Simulation summary

Crystal	Symmetry	System	Theory	Remark	Formation energy relative to that of off-center N on Si's site [eV]	Defect formation energy relative to the lowest-energy N site at the Ni-rich limit where a native defect becomes spontaneous [eV]	Defect formation energy relative to the lowest-energy N site at the Si-rich limit where a native defect becomes spontaneous [eV]	E_f − E_f,min for N sites at mid-range chemical potentials [eV]
cubic Ni1 Si2	Fm-3m	pair made of a vacancy on the Si sublattice and a N interstitial (V_Si–N_i), in a hole beside the vacant site	PBEsol	not checked against measurements; the real crystal may never be dilute in its defects	-0.21	0.27	2.13	1.06